{"formula": "(0001) hcp Rh surface", "case": "4.4 Å thick film", "xc": "revPBE", "γ_surf [J/m^2]": 1.9}
{"formula": "Ta", "sg": "Im-3m", "case": "neutral Ta interstitial, 32-atom cell", "xc": "DFT (PBEsol)", "DOS within ~0.4 eV of EF [states/eV per atom]": 1.026}